Calculated properties

amorphous SiO$_{2}$ with 4.1×10¹⁴ OH/cm², MoO2Cl2 adsorbed on a full inhibitor layer of CF3COOH (bound by CF3COOH + OH* → C2O2F3* + H2O; 3.4 per nm²), 1.45 nm² cell | transition-state theory on optB88-vdW//r2SCAN+rVV10 (remark: not checked against measurements; one patch of a glass that a learned potential made; the slab has a lower form; with estimated vibrations) | log10 of the rate constant of molecular desorption in s⁻¹ (250 °C) 12.7
NH$_{2}$/NH-terminated amorphous Si$_{3}$N$_{4}$ (4.3 NH$_{2}$/nm², 4.3 NH/nm²), MoO2Cl2 adsorbed on a full inhibitor layer of CF3C2H4SH (bound by CF3C2H4SH + NH2* → C3H4SF3* + NH3; 3.4 per nm²), 1.16 nm² cell | transition-state theory on optB88-vdW//r2SCAN+rVV10 (remark: not checked against measurements; one patch of a glass that a learned potential made; the slab has a lower form; with estimated vibrations) | log10 of the rate constant of molecular desorption in s⁻¹ (250 °C) 11.6 | log10 of the rate constant of molecular desorption in s⁻¹ (400 °C) 12.7
clean W(110) surface, Mo(CO)6 adsorbed on a full inhibitor layer of aniline (bound by aniline → C6H6N* + ½ H2; 2.0 per nm²), 1.48 nm² cell | transition-state theory on optB88-vdW//r2SCAN+rVV10 (remark: not checked against measurements; with estimated vibrations) | log10 of the rate constant of molecular desorption in s⁻¹ (150 °C) 11.2 | log10 of the rate constant of molecular desorption in s⁻¹ (250 °C) 12.8
clean Ru(0001) surface, tricarbonyl(trimethylenemethane)ruthenium adsorbed on a full inhibitor layer of butylamine (bound by BuNH2 → C4H10N* + ½ H2; 2.5 per nm²), 1.57 nm² cell | transition-state theory on rev-vdW-DF2//r2SCAN+rVV10 (remark: not checked against measurements; it binds more strongly between the inhibitors; with estimated vibrations) | log10 of the rate constant of molecular desorption in s⁻¹ (150 °C) 12.6
amorphous Al$_{2}$O$_{3}$ with 7.2×10¹⁴ OH/cm², H2 adsorbed on a full inhibitor layer of methanesulfonic acid (bound by MeSO3H + OH* → CH3SO3* + H2O; 3.6 per nm²), 1.11 nm² cell | transition-state theory on optB88-vdW//r2SCAN+rVV10 (remark: r2SCAN+rVV10 missed its lab check on layers' densities and losses; one patch of a glass that a learned potential made; the reference surface relaxed to a lower form; the slab has a lower form) | log10 of the rate constant of molecular desorption in s⁻¹ (150 °C) 12.7 | log10 of the rate constant of molecular desorption in s⁻¹ (250 °C) 12.7 | log10 of the rate constant of molecular desorption in s⁻¹ (350 °C) 12.7 | log10 of the rate constant of molecular desorption in s⁻¹ (450 °C) 12.7
clean Cu(111) surface, bis(ethylcyclopentadienyl)ruthenium adsorbed on a full inhibitor layer of benzenethiol (bound by PhSH → C6H5S* + ½ H2; 5.4 per nm²), less one molecule per cell,, 1.48 nm² cell | transition-state theory on optB88-vdW//r2SCAN+rVV10 (remark: not checked against measurements; with estimated vibrations) | log10 of the rate constant of molecular desorption in s⁻¹ (150 °C) 10.7 | log10 of the rate constant of molecular desorption in s⁻¹ (250 °C) 12.1 | log10 of the rate constant of molecular desorption in s⁻¹ (350 °C) 13.1